When diffusion of the Al self-interstitial along the Σ3 (112)[1-10] symmetric tilt grain boundary in L12 Al3Sc is calculated with RPBE (remark: not checked against measurements), the ΔE_m ([1-10]) is 0.51 eV, the ΔE_m ([11-1]) is 0.82 eV, the lowest activation energy for migration along the boundary minus that in the bulk is 0.46 eV and the migration barrier in the easiest direction minus the bulk's, plus the segregation energy is -1.46 eV. When the reaction [C8H17S]* + MoCl5 → Cl* + [C8H17S]MoCl4* at a full inhibitor layer of 1-octanethiol (bound by OctSH → C8H17S* + ½ H2; 5.9 per nm²), less one molecule per cell, on bare Mo(110) surface (1.54 nm² cell) is calculated with r²SCAN+rVV10 (remark: not checked against measurements; the reference layer relaxed to a lower form; the top may be a constrained point on the way into the layer), the TS energy relative to separated reactants is -0.55 eV. We ran r²SCAN+rVV10//rev-vdW-DF2 on the reaction CH2CN* → CHCN* + H* on Co(0001) (remark: not checked against measurements) and found that its reaction energy with each species adsorbed separately is 0.02 eV. When the reaction [C6H5N]H* + HfCp2Cl2 → [C6H5N]Hf(C5H5)2Cl* + HCl (HfCp2Cl2 = dichlorobis(cyclopentadienyl)hafnium) at a full inhibitor layer of aniline (bound by aniline → C6H6N* + ½ H2; 2.0 per nm²) on bare W(110) surface (1.48 nm² cell) is calculated with r²SCAN+rVV10 (remark: not checked against measurements), the ΔE, separated reactants → adsorbed products is -0.17 eV and the E(separated products) − E(separated reactants) is 0.16 eV. When a pair of neutral Ti and Os atoms in vacuum (lowest electronic state found, spin-unrestricted) is calculated with scalar-relativistic r²SCAN, the expectation value of S² at a separation of 1.3 Å is 0.00, the expectation value of S² at a separation of 1.4 Å is 0.00, the expectation value of S² at a separation of 1.5 Å is 0.00, the expectation value of S² at a separation of 1.6 Å is 0.00 and the expectation value of S² at a separation of 1.8 Å is 0.00. When a Zn atom (bonded to 4 O at 1.98 to 2.10 Å) in amorphous InGaZnO4 of low density (4.75 g/cm³) (defect-free, quenched sample 7) is calculated with HSE06 on r²SCAN geometries (remark: such values missed their lab check; a learned potential made the glass), the C_Q (e²qQ/h) of ⁶⁷Zn is 13.8 MHz. We ran ωB97M-V//ωB97X-D3(BJ) on gaseous GaH2(NMe3) (name: dihydrido(trimethylamine)gallium) and found that its change in cation energy upon geometry optimization from the neutral structure is -1.06 eV. When the H-transfer step from adsorbed CCHCH(O)CHCC to the Ru(10-11) surface, CCHCH(O)CHCC* → CCHCH(O)CCC* + H* is calculated with harmonic transition-state theory on rev-vdW-DF2 (remark: this method missed its lab check on barriers), the log10 of the forward rate coefficient in s⁻¹ at 200 °C is -0.6, the log10 of the forward rate coefficient in s⁻¹ at 300 °C is 1.9, the log10 of the forward rate coefficient in s⁻¹ at 400 °C is 3.8 and the log10 of the site-normalized backward rate constant in s⁻¹ at unit coverages, 300 °C is 3.0. We ran r²SCAN+rVV10//rev-vdW-DF2 on surface decomposition of TaCl4* to TaCl3* + Cl* on the Al termination of Al3Ta(110) (remark: the same calculation in rev-vdW-DF2 missed its lab check; the program warned about an electronic state) and found that its barrier height from the adsorbed reactant to the transition state is 0.66 eV. We ran ωB97X-D3(BJ) on gaseous Cr(CO)4 (name: tetracarbonylchromium) and found that its zero-point energy is 0.920 eV. We ran HSE06-D3(BJ)//r²SCAN+rVV10 on the reaction Al* + 3 F* + 2 HI(g) → Al vacancy + AlFI2(g) + 2 HF(g) at a top Al atom (originally bonded to 3 F and 3 O) on fluorinated α-Al2O3(0001), with 10.2 F per nm² (in a rebuilt form of the surface, 1.37 nm² cell) (remark: r2SCAN+rVV10 missed its lab check on which materials etch; the starting site has a lower form; the surface has many rebuilt forms, and lower ones may exist) and found that its total reaction energy per atom removed is 4.94 eV. We ran r²SCAN+rVV10 on rescaled PBEsol geometries on the (2 1 -1) surface plane of molybdenum disilicide (C11b structure, unreconstructed, vicinal to (110), second lowest-energy edge termination in PBEsol at midway chemical potentials, whose least coordinated atom is Si with 5 neighbours, with 1 more Si atom per period than the crystal and its terraces would have) (remark: not checked against measurements) and found that its electron work function is 5.14 eV. When a 6-atom Ni cluster on bare β-Mo2N(001) (unreacted with the surface) is calculated with r²SCAN+rVV10 (remark: this method missed its lab check; the slab's magnetism may be an artefact), the energy of the heaped or upright form less the flat-lying form is 0.83 eV. We ran r²SCAN on B/Lu co-substituted wurtzite AlN with cation-site fractions of 16.7% B and 16.7% Lu (stress-free, one quasi-random Al32B8Lu8N48 cell, single domain) (remark: not checked against measurements) and found that its e33 is 1.63 C m⁻², its e31 is -0.60 C m⁻², its e15 is -0.21 C m⁻² and its piezoelectric modulus e31,f of a laterally clamped film is -1.29 C m⁻². When the reaction Ti(NH2)CpCl3* → TiCpCl3* + NH2* on N/Ti-terminated TiN(100) is calculated with r²SCAN+rVV10//rev-vdW-DF2 (remark: this method puts whole depositions too far uphill), the reaction energy with each species adsorbed separately is 1.26 eV. We ran rev-vdW-DF2 on the reaction SiH3N(C(CH3)(NCH(CH3)2))(CH(CH3)2)* → iPr-amd* + SiH3* on Ni-terminated δ-Ni2Si(100) (axes b < a < c) (iPr-amd: N,N'-diisopropylacetamidinate) (remark: it probably has a faster way to split) and found that its length of the breaking N-Si bond in the transition state is 2.89 Å, its transition-state imaginary-mode wavenumber with immobile slab atoms, sign dropped is 140 cm-1, its q_ads(TS), net Bader charge is -0.43 e and its zero-point vibrational energy correction to the forward reaction barrier is -0.01 eV. We ran r²SCAN + spin-orbit coupling + Boltzmann transport with a constant mean free path on Zr2Cu (I4/mmm) (r2SCAN structure) (remark: not checked against measurements; the lattice has imaginary phonons at 295 K in one or more functionals) and found that its three-axis average of the transverse orbital MR at a field-mean free path product of 100 T nm is 1.8 %, its three-axis average of the transverse orbital MR at a field-mean free path product of 1000 T nm is 48 %, its orbital Δρ/ρ (B ∥ I, three-axis average, Bℓ = 100 T nm) is 0.83 % and its orbital Δρ/ρ (B ∥ I, three-axis average, Bℓ = 1000 T nm) is 16 %. We ran r²SCAN on the Sc vacancy on Sc/Si-terminated CrB-type ScSi(010) (ideal cut, lowest-energy termination) (remark: not checked against measurements; uses lower magnetic states in which it wasn't relaxed) and found that its E_f^eff at 300 °C (relative to stoichiometric bulk) is 0.61 eV. We ran HSE on O vacancy near the amorphous HfO2/amorphous InGaZnO4 interface (5.1 Å into the amorphous InGaZnO4 from interface 1, at a site bonded to 2 Ga + 1 In + 1 Zn) (remark: one site in one model; one charge is only metastable; the defect moves or rebonds away from this site; not converged with the cell's size; a lower structure may be missing; this method missed its lab check) and found that its (+2/+1) charge transition level above the VBM of amorphous InGaZnO4 is 4.47 eV, its E_C − E_t (+2/+1, a-InGaZnO4) is -1.85 eV, its (+2/+1) charge transition level above the VBM of amorphous HfO2 is 4.23 eV and its E_C − E_t (+2/+1, a-HfO2) is 1.32 eV. We ran HSE on Hg at the Hf position in monoclinic hafnium oxide (P21/c) (net spin 1 μB at charge -3 and 0 μB at charge -4, in a metastable form at charge -4) (remark: one charge is never the lowest (negative U)) and found that its ε(3−/4−) − E_v is 5.00 eV and its E_c − ε(3−/4−) is 0.72 eV. We ran HSE on Ti at the Si position in 4H-silicon carbide (P63mc) (on the 2a site with 4 C neighbours at a mean 1.88 Å) (remark: this method missed its lab check on levels) and found that its zero-phonon line energy E_ZPL for capture of a hole by the defect with charge -1 is 2.95 eV, its E_rel (h⁺ capture at q = -1) is 0.42 eV, its average phonon energy for hole capture in charge state -1 is 91 meV, its lower bound on the electron–phonon coupling strength (Huang–Rhys S) for hole capture at defect charge -1 is 4.6, its classical NMP hole-capture barrier (initial charge state -1) is 3.78 eV and its peak photon energy emitted if hole capture by the -1 charge state is radiative is 2.53 eV. When a Ga atom (bonded to 4 O at 1.82 to 1.86 Å) in amorphous indium-gallium oxide (1:1 In:Ga) (defect-free, quenched sample 3) is calculated with r²SCAN with semicore states (remark: such values missed their lab check; a learned potential made the glass), the ⁷¹Ga NMR quadrupolar coupling parameter C_Q is 14.8 MHz. When the intrinsic stacking fault on (111) in BeSe (F-43m) (repeated every 51 Å) is calculated with r²SCAN (remark: not checked against measurements; a shift away from the gap comes only from the repetition), the computed bandgap narrowing is -0.016 eV, the valence band edge shift with respect to the perfect crystal is 0.017 eV and the ΔE_c relative to the perfect crystal (positive = higher in energy) is 0.033 eV. We ran r²SCAN ΔSCF on r²SCAN+rVV10 geometries on a surface Ti atom (bonded to 8 Si, and to N of the adsorbate; 0.1 Å above the adsorbate-free surface's top heavy atom; one of 2 alike) beside reacted SiH2(NHtBu)2 (split into C8H21N2Si (on Si and Ti) and H (on Si)) on clean C54-TiSi2(001) (coverage 0.64 per nm²) (remark: its lab check passed, but had no case like this; the thin slab distorts; the surface is metastable, as it has a lower form; its calibration, in a metal, may not carry over; other products may be lower) and found that its titanium 2p3/2 electron binding energy below the Fermi level after calibration against a single experimental peak is 454.08 eV.